Calculated properties

Formula & Space group & Case & Method & Calculated electronic band gap [eV] & measured \\
\hline
gray arsenic & R-3m, #166 & +4.5% uniaxial strain along [11-20] & HSE06+D3(BJ) & 0.00 & unstrained As (amorphous): band gap 1.18 eV (300 K) \\